First-principles data

Formula, Space group, Theory, Electron effective mass m* [m_e]
Mg₆S₂Se₃Te, Pm, r2SCAN meta-GGA, 0.23